{"formula": "h-BN", "sg": "P6₃/mmc", "case": "pair made of C on the N site and C on the N site, at the measured lattice, charge +1, spin 1/2, about C2v symmetry, nucleus: B with 3 N at 1.43 to 1.46 Å, 2.92 Å from the atom with the most spin, mean of 2 alike", "xc": "HSE", "boron-11 quadrupole coupling constant (QCC) [MHz]": 3.78, "η_EFG": 0.09, "integrated spin magnetization in the atom's Voronoi volume [electrons]": 0.008, "p-projected spin magnetization within the atom's PAW sphere [electrons]": 0.004}